{"formula": "Ge(111), with one H on each top Ge atom", "case": "etch step (*Ge)GeF3 + HF(g) + H2O(g) → *GeH + GeF4(g) + H2O(g) (HF breaking the last Ge-Ge back bond, with H2O as the proton's relay; once the site has reacted with 2 HF), 1.25 nm² cell", "xc": "HSE06-D3(BJ)//r²SCAN+rVV10 with a ωB97M-V cluster correction", "remark": "not checked against measurements; may include the relief of strain in an etched pit; other bonds change too; the product probably lies well above its usual form", "reaction energy ΔE_r (free reactants → free products) [eV]": 1.29}
{"formula": "clean (100) surface of TiN", "case": "etch step *NH2 + *NH → *N + NH3(g) (NH3 forming from NH2 and a neighbouring NH; once the site has reacted with 3 HCl), surface area of 1.16 nm² per cell", "xc": "RPBE//r²SCAN+rVV10", "remark": "not checked against measurements; its electronic state is in doubt; the initial surface may have a lower form; the reference surface relaxed to a lower form", "energy change of the surface reaction up to the adsorbed products, without desorption [eV]": -1.18}
{"formula": "reaction Hf(NH3)CpCl2* → Hf(NH2)CpCl2* + H* on Hf/N-terminated HfN(100)", "xc": "r²SCAN+rVV10//rev-vdW-DF2", "remark": "this method puts whole depositions too far uphill", "reaction energy at infinite separation of the adsorbed species [eV]": -2.10}
{"formula": "formation of CHOH* and O* from HCOOH* on the Ru(0001) slab with Cp preadsorbed at a surface density of 1.9 nm⁻²", "case": "in-plane cell area 1.59 nm²", "xc": "RPBE//rev-vdW-DF2", "remark": "not checked against measurements; an adsorbed state may be short-lived", "reaction energy at infinite separation of the adsorbed species [eV]": -0.13}